Simulation summary

BiCuF6 [Fm-3m, cubic] by r²SCAN => cell volume per atom 17.3 Å³ per atom